When rhombohedral BaPd2Sn intermetallic (space group R-3m) (in the BaRh2Sn lattice) is calculated with hybrid DFT (HSE06), the theoretical band gap Eg is 0.00 eV.